Simulation summary

crystal; space group; theory; remark; top zone-centre optical mode [cm-1]
Cs2SnCd2Te4; C2/m; HSE06; without LO-TO splitting; 160
Au8VNb; Cmmm; PET-OMat-S (machine-learned potential); without LO-TO splitting; 208